DFT results

Formula	Case	Functional	Remark	in-plane cation–anion polar displacement magnitude δ_∥ at the film center [Å]	Magnitude of the cation off-centring relative to the anions, perpendicular to the surface, at the centre of the film [Å]
unsupported (100) nanosheet comprising 8 cationic layers of t-ZrO2 (P42/nmc)	indexed on a 3.6 × 3.6 × 5.2 Å cell, with 1 HCl taken up on each face per 37 Å² cell	r²SCAN+rVV10	not checked against measurements	0.023	0.000
M-phase (P21/c) Hf0.5Zr0.5O2 (-101) film with 8 layers of metal ions and vacuum on both sides	Hf and Zr in alternate planes, with 3 HCl taken up on each face per 35 Å² cell	r²SCAN+rVV10	not checked against measurements	0.020	0.000